First-principles data

DFT (PBEsol) gives monoclinic Be4AgLiNa2Sb4 (C2/m, no. 12) (remark: doubtful: the cell and its end members may not have kept one structure) an alloy formation enthalpy from the P-3m1 parent compounds NaLiBe2Sb2 and NaAgBe2Sb2 of 5.718 meV per atom.